N on O's site in amorphous InGaZnO4 (at an O site originally bonded to Ga at 1.89 Å, Zn at 2.07 Å, In at 2.13 Å, Zn at 2.15 Å) was studied in HSE06 (relaxed in HSE06) (remark: a learned potential made the glass; not checked against measurements, and a related check on crystals missed; one site in one model), where its reaction energy E$_{r}$ for occupying the vacant O site from ½N$_{2}$ (charge state going from 0 to -1, electron chemical potential at the CBM, negative if downhill) equals 0.68 eV.